1. PrBi$_{3}$Se$_{6}$ in P2$_{1}$/m: r2SCAN+rVV10 bulk modulus 40 GPa
2. Ti$_{3}$Ge in I$\bar{4}$: r2SCAN bulk modulus 127 GPa
3. Nb3Al2 in P4/mbm: r2SCAN bulk modulus 166 GPa
4. V$_{3}$W in Fm$\bar{3}$m: r2SCAN bulk modulus 189 GPa
5. Mg5Se4S in Immm: r2SCAN bulk modulus 69 GPa
6. Mo$_{3}$Fe$_{3}$C in Fd$\bar{3}$m: r2SCAN bulk modulus 229 GPa
7. SmZnAsO in P4/nmm: r2SCAN bulk modulus 81 GPa
8. HfRh$_{3}$B in Pm$\bar{3}$m: r2SCAN bulk modulus 243 GPa